Computed values

formula; space group; system; functional; result
gaseous pivalic acid (tBuCOOH); -; "C atom (bonded to 3 H and C; one of 3 alike), free molecule"; HSE06 ΔSCF on r2SCAN+rVV10 geometries; "C 1s binding energy (referenced to the vacuum level, calibrated to one measured line) 290.71 eV; C 1s core-level shift with respect to C bound to 4 H atoms in gaseous CH₄ -0.13 eV"
rhombohedral GaInZnO₄; R3m; B_Ga defect; DD-RSH-CAM; "d_NN(B–O) at q = +2 1.45 Å; off-center displacement of B (charge state +2) 0.51 Å; d_NN(B–O) at q = +1 1.47 Å; off-center displacement of B (charge state +1) 0.45 Å; d_NN(B–O) at q = 0 1.48 Å; off-center displacement of B (charge state 0) 0.44 Å"